Computed values

C-type Y2O3, V_O-N_O associate, charge 0, spin 1/2, about C1 symmetry, nucleus: Y with 5 O at 2.22 to 2.30 Å, with the most spin by DD-PBE0 on HSE06 geometries -> atomic spin population (Voronoi partitioning) 0.236 electrons
hexagonal La2O3, O_i-Hf_La associate, charge +2, spin 1/2, about C1 symmetry, nucleus: La with 7 O at 2.35 to 2.75 Å, 2.75 Å from the atom with the most spin by r2SCAN on HSE06 geometries -> atomic spin population (Voronoi partitioning) -0.008 electrons
ferroelectric orthorhombic HfO2, Ta_Hf-La_Hf associate, charge -1, spin 1/2, about C1 symmetry, nucleus: La with 8 O at 2.21 to 2.89 Å, part of the defect, 3.57 Å from the atom with the most spin by DD-PBE0 on HSE06 geometries (remark: the electron may be partly the host's own) -> atomic spin population (Voronoi partitioning) 0.015 electrons
ordered Hf0.5Zr0.5O2 [Pc], Sc_Hf-N_O associate, polar orthorhombic phase, Hf and Zr in alternate (001) planes, charge +3, spin 1/2, on the O site with 2 Hf and 1 Zr at a mean 2.11 Å, about C1 symmetry, nucleus: Sc with 6 O at 1.96 to 2.25 Å and 1 N at 2.29 Å, part of the defect, 2.29 Å from the atom with the most spin by HSE06 hybrid DFT -> atomic spin population (Voronoi partitioning) 0.011 electrons, integrated s spin density inside the atomic PAW sphere -0.001 electrons, d-orbital spin population in the atom's PAW sphere 0.008 electrons
diamond (C), Mn on C's site, charge 0, spin 1/2, about D2d symmetry, nucleus: Mn with 12 C at 1.76 to 2.57 Å, part of the defect and with the most spin by PBEsol on HSE06 geometries -> atomic spin population (Voronoi partitioning) 0.964 electrons
wurtzite AlN [P63mc], Ti on Al's site next to Y on Al's site, charge 0, spin 1/2, about Cs symmetry, nucleus: Y with 5 N at 2.16 to 2.90 Å, part of the defect, 3.14 Å from the atom with the most spin by DD-PBE0 on HSE06 geometries -> atomic spin population (Voronoi partitioning) 0.024 electrons
GaAs, Ga_As-C_As associate, charge 0, spin 1/2, about Cs symmetry, nucleus: As with 4 Ga at 2.45 to 2.47 Å, 4.02 Å from the atom with the most spin, mean of 2 alike by PBEsol on HSE06 geometries (remark: probably depends on the cell's size) -> atomic spin population (Voronoi partitioning) 0.057 electrons
Si, Bi_Si-Au_Si associate, charge -1, spin 1/2, about C1 symmetry, nucleus: Si with 3 Si at 2.32 Å and 1 Au at 2.35 Å, 4.13 Å from the atom with the most spin by PBEsol on HSE06 geometries -> atomic spin population (Voronoi partitioning) 0.019 electrons
4H-SiC, Be_C, 4H polytype, charge +1, spin 3/2, on the quasi-cubic site of C, about C3v symmetry, nucleus: Si with 4 C at 1.87 to 1.90 Å, 4.76 Å from the atom with the most spin, mean of 3 alike by HSE06 hybrid DFT (remark: this charge is never the stable one) -> atomic spin population (Voronoi partitioning) 0.016 electrons, integrated s spin density inside the atomic PAW sphere 0.002 electrons, p-orbital spin population in the atom's PAW sphere 0.008 electrons, d-orbital spin population in the atom's PAW sphere 0.002 electrons
ZrSiO4 [I41/amd], La_Zr-La_Zr associate, charge -1, spin 1/2, about Cs symmetry, nucleus: Si with 4 O at 1.60 to 1.62 Å, 1.62 Å from the atom with the most spin by r2SCAN on HSE06 geometries -> atomic spin population (Voronoi partitioning) -0.011 electrons
quartz (SiO2) [P3221], K_i-Ga_Si associate, charge +1, spin 1/2, about C1 symmetry, nucleus: Si with 4 O at 1.59 to 1.63 Å, 3.89 Å from the atom with the most spin by HSE06 hybrid DFT (remark: HSE06, which gave the structure, may spread the hole too far) -> atomic spin population (Voronoi partitioning) 0.001 electrons, d-orbital spin population in the atom's PAW sphere 0.001 electrons
InP, H_i-Si_In associate, charge +1, spin 1/2, about C3v symmetry, nucleus: P with 1 H at 1.58 Å and 3 In at 2.55 Å, with the most spin by HSE06 hybrid DFT (remark: this charge is never the stable one) -> atomic spin population (Voronoi partitioning) 0.303 electrons, integrated s spin density inside the atomic PAW sphere 0.020 electrons, p-orbital spin population in the atom's PAW sphere 0.197 electrons, d-orbital spin population in the atom's PAW sphere -0.002 electrons
HfSiO4 [I41/amd], Sb_Hf, charge 0, spin 1/2, about D2d symmetry, nucleus: Hf with 8 O at 2.11 to 2.27 Å, 3.63 Å from the atom with the most spin, mean of 4 alike by PBEsol on HSE06 geometries (remark: this charge is never the stable one) -> atomic spin population (Voronoi partitioning) -0.001 electrons
monoclinic ZrO2 [P21/c], Pb on Zr's site, charge -1, spin 1/2, about C1 symmetry, nucleus: O with 2 Zr at 2.03 to 2.06 Å and 1 Pb at 2.30 Å, 2.3 Å from the atom with the most spin by r2SCAN on HSE06 geometries (remark: this charge is never the stable one) -> atomic spin population (Voronoi partitioning) 0.062 electrons
alpha-Al2O3 [R-3c], La_Al-C_Al associate, charge +2, spin 1/2, about C1 symmetry, nucleus: La with 11 O at 2.14 to 3.05 Å, part of the defect, 2.14 Å from the atom with the most spin by HSE06 hybrid DFT -> atomic spin population (Voronoi partitioning) 0.044 electrons, integrated s spin density inside the atomic PAW sphere 0.004 electrons, p-orbital spin population in the atom's PAW sphere 0.027 electrons, d-orbital spin population in the atom's PAW sphere 0.014 electrons, f-orbital spin population in the atom's PAW sphere 0.005 electrons
zinc-blende GaP [F-43m], N on P's site next to O on P's site, charge 0, spin 1/2, about Cs symmetry, nucleus: Ga with 4 P at 2.36 Å, 3.89 Å from the atom with the most spin, mean of 2 alike by DD-PBE0 on HSE06 geometries -> atomic spin population (Voronoi partitioning) 0.019 electrons
rutile SnO2, Ag_Sn, charge 0, spin 1/2, about C2h symmetry, nucleus: Sn with 6 O at 2.06 to 2.07 Å, 5.73 Å from the atom with the most spin, mean of 4 alike by HSE06 hybrid DFT -> atomic spin population (Voronoi partitioning) 0.000 electrons
tetragonal SrTiO3 [I4/mcm], Cr on Ti's site, charge 0, spin 1, about C1 symmetry, nucleus: Ti with 6 O at 1.87 to 2.06 Å, 3.86 Å from the atom with the most spin, mean of 2 alike by HSE06 hybrid DFT (remark: some of the distortion may be the host's own) -> atomic spin population (Voronoi partitioning) 0.003 electrons, p-orbital spin population in the atom's PAW sphere -0.001 electrons, d-orbital spin population in the atom's PAW sphere 0.003 electrons
zincblende Si0.5Ge0.5, vanadium interstitial defect, an ordered alloy, charge 0, spin 1/2, about C3v symmetry, nucleus: V with 4 Si at 2.42 to 2.53 Å and 6 Ge at 2.78 to 2.85 Å, part of the defect and with the most spin by HSE06 hybrid DFT (remark: the ground state is unsure) -> atomic spin population (Voronoi partitioning) 1.247 electrons, integrated s spin density inside the atomic PAW sphere 0.009 electrons, p-orbital spin population in the atom's PAW sphere 0.009 electrons, d-orbital spin population in the atom's PAW sphere 1.152 electrons
quartz-type GeO2, Hf_Ge-Hf_Ge associate, charge +1, spin 1/2, about C1 symmetry, nucleus: Hf with 5 O at 1.92 to 2.28 Å, part of the defect, 2.13 Å from the atom with the most spin by r2SCAN on HSE06 geometries (remark: a lower, rearranged state exists) -> atomic spin population (Voronoi partitioning) -0.023 electrons
rutile TiO2 [P42/mnm], vanadium (V, which isn't a vacancy) on Ti's site, charge 0, spin 1/2, about C2v symmetry, nucleus: Ti with 6 O at 1.90 to 2.01 Å, 2.92 Å from the atom with the most spin, mean of 2 alike by HSE06 hybrid DFT (remark: its structure isn't quite that of the measured centre) -> atomic spin population (Voronoi partitioning) 0.005 electrons, integrated s spin density inside the atomic PAW sphere 0.001 electrons, d-orbital spin population in the atom's PAW sphere 0.004 electrons